{"formula": "FeCu2Al4", "sg": "R-3m", "case": "(0001) surface, 13.2 Å film", "xc": "r2SCAN", "E_vac − EF [eV]": 4.43}
{"formula": "Co₂AsTe₂", "sg": "#194", "case": "isolated sheet, 4 layers", "xc": "vdW-DF3-opt2", "E_vac − EF [eV]": 4.85}
{"formula": "Mg₂LaZn₂", "case": "slab cut parallel to the (100) plane, about 9 Å thick (on the ordered crystal's own axes)", "xc": "r2SCAN", "E_vac − EF [eV]": 3.33}
{"formula": "(10-10) ScAgSn surface", "sg": "#186", "case": "3.9 Å film", "xc": "TASK", "E_vac − EF [eV]": 3.54}
{"formula": "(10-10) V₂W surface", "sg": "#164", "case": "7.3 Å film", "xc": "PBEsol", "E_vac − EF [eV]": 3.94}
{"formula": "(110) WRu₂Al surface", "sg": "#225", "case": "4.3 Å film", "xc": "r2SCAN", "E_vac − EF [eV]": 4.77}
{"formula": "(101) Rb₂TcCl₂Br₄ surface", "sg": "#139", "case": "17.5 Å film", "xc": "PBEsol", "E_vac − EF [eV]": 5.12}
{"formula": "(101) CaAu₄Ag₂ surface", "sg": "#139", "case": "8.5 Å film", "xc": "PBEsol", "E_vac − EF [eV]": 4.74}
{"formula": "(110) PdZn₅ surface", "sg": "#38", "case": "3.5 Å film", "xc": "HSE06", "E_vac − EF [eV]": 4.18}
{"formula": "(10-10) manganese monogermanide surface", "sg": "#191", "case": "11.6 Å film", "xc": "HISS", "remark": "doubtful", "E_vac − EF [eV]": 4.43}
{"formula": "(010) CrMoAs₂ surface", "sg": "#26", "case": "6.2 Å film", "xc": "HSEsol", "E_vac − EF [eV]": 3.21}
{"formula": "(110) lutetium polonide surface", "sg": "#225", "case": "10.9 Å film", "xc": "HSE06", "E_vac − EF [eV]": 3.35}